{"compound": "gaseous In(NEtMe)3", "system": "name: tris(ethylmethylamido)indium", "method": "G0W0@ωB97X-D3(BJ)//ωB97X-D3(BJ)", "remark": "not checked against measurements", "binding energy of occupied level 2 (counted from the highest, with levels of like energy grouped) [eV]": 7.8, "binding energy of occupied level 3 (counted from the highest, with levels of like energy grouped) [eV]": 8.2, "binding energy of occupied level 4 (counted from the highest, with levels of like energy grouped) [eV]": 10.3, "binding energy of occupied level 5 (counted from the highest, with levels of like energy grouped) [eV]": 10.6, "binding energy of occupied level 6 (counted from the highest, with levels of like energy grouped) [eV]": 12.3, "binding energy of occupied level 7 (counted from the highest, with levels of like energy grouped) [eV]": 12.4}
{"compound": "gaseous Al(OEt)3", "system": "name: triethoxoaluminium", "method": "G0W0@ωB97X-D3(BJ)//ωB97X-D3(BJ)", "remark": "not checked against measurements", "binding energy of occupied level 2 (counted from the highest, with levels of like energy grouped) [eV]": 11.0, "binding energy of occupied level 3 (counted from the highest, with levels of like energy grouped) [eV]": 13.4, "binding energy of occupied level 4 (counted from the highest, with levels of like energy grouped) [eV]": 13.6, "binding energy of occupied level 5 (counted from the highest, with levels of like energy grouped) [eV]": 14.4, "binding energy of occupied level 6 (counted from the highest, with levels of like energy grouped) [eV]": 14.8, "binding energy of occupied level 7 (counted from the highest, with levels of like energy grouped) [eV]": 15.6}
{"compound": "gaseous AlMe3(NCMe)", "system": "name: (acetonitrile)trimethylaluminium", "method": "G0W0@ωB97X-D3(BJ)//ωB97X-D3(BJ)", "remark": "not checked against measurements", "binding energy of occupied level 2 (counted from the highest, with levels of like energy grouped) [eV]": 11.3, "binding energy of occupied level 3 (counted from the highest, with levels of like energy grouped) [eV]": 12.6, "binding energy of occupied level 4 (counted from the highest, with levels of like energy grouped) [eV]": 12.9, "binding energy of occupied level 5 (counted from the highest, with levels of like energy grouped) [eV]": 14.1, "binding energy of occupied level 6 (counted from the highest, with levels of like energy grouped) [eV]": 16.6, "binding energy of occupied level 7 (counted from the highest, with levels of like energy grouped) [eV]": 17.3}
{"compound": "gaseous SnS2", "system": "name: tin disulfide", "method": "G0W0@ωB97X-D3(BJ)//ωB97X-D3(BJ)", "remark": "not checked against measurements", "binding energy of occupied level 2 (counted from the highest, with levels of like energy grouped) [eV]": 10.8, "binding energy of occupied level 3 (counted from the highest, with levels of like energy grouped) [eV]": 11.8, "binding energy of occupied level 4 (counted from the highest, with levels of like energy grouped) [eV]": 14.8, "binding energy of occupied level 5 (counted from the highest, with levels of like energy grouped) [eV]": 21.3, "binding energy of occupied level 6 (counted from the highest, with levels of like energy grouped) [eV]": 21.8}